hexagonal La3TiBi5 (space group P63/mcm, no. 193), La-site K, substituted fraction x = 1/12
functional: LDA
remark: doubtful
electronic density of states near the Fermi level (within about 0.4 eV): 0.416 states/eV per atom

orthorhombic Ti2RuNiGe2 (space group Pmn21, no. 31)
functional: r2SCAN
electronic density of states near the Fermi level (within about 0.4 eV): 0.634 states/eV per atom

Lu5Si3 (space group P63/mcm)
functional: HISS
electronic density of states near the Fermi level (within about 0.4 eV): 0.369 states/eV per atom

Ba11Sr3 (space group C2/m), La substituting for Sr (12-fold site), 1 in 6
functional: BEEF-vdW
electronic density of states near the Fermi level (within about 0.4 eV): 1.885 states/eV per atom